Compound & Case & Theory & Remark & Result \\
\hline
vacuum-separated Hf$_{0.5}$Zr$_{0.5}$O$_2$ (001) slab containing 6 cation layers and constructed from the monoclinic structure (space group P21/c) & Hf and Zr on alternating planes, each surface covered with 2 HF per 27 Å² cell & r²SCAN+rVV10 & not checked against measurements; sensitive to the arrangement of H & cation layer 1–2 spacing change vs. bulk (layer 1 on the higher-E$_{vac}$ side) 0.9 %; cation layer 2–3 spacing change vs. bulk (layer 1 on the higher-E$_{vac}$ side) 0.3 %; cation layer 3–4 spacing change vs. bulk (layer 1 on the higher-E$_{vac}$ side) 0.4 %; cation layer 4–5 spacing change vs. bulk (layer 1 on the higher-E$_{vac}$ side) 0.4 %; cation layer 5–6 spacing change vs. bulk (layer 1 on the higher-E$_{vac}$ side) 1.6 % \\
unsupported 8-cation-layer (001) slab cleaved from ferroelectric o-ZrO$_2$ (Pca21) & polar axis: c, cell area: 27 Å², H$_2$O uptake: 2 per face per cell, face labels: as-cut polarization & r²SCAN+rVV10 & not checked against measurements; the film left that phase as it relaxed, and what it became depends on the search & relative change in interlayer spacing from the bulk value for cation layers 1 and 2 (layer 1 at the positive face of the polarisation) 9.0 %; relative change in interlayer spacing from the bulk value for cation layers 2 and 3 (layer 1 at the positive face of the polarisation) -7.2 %; relative change in interlayer spacing from the bulk value for cation layers 3 and 4 (layer 1 at the positive face of the polarisation) 11.1 %; relative change in interlayer spacing from the bulk value for cation layers 4 and 5 (layer 1 at the positive face of the polarisation) -8.1 %; relative change in interlayer spacing from the bulk value for cation layers 5 and 6 (layer 1 at the positive face of the polarisation) 11.4 %; relative change in interlayer spacing from the bulk value for cation layers 6 and 7 (layer 1 at the positive face of the polarisation) -8.3 % \\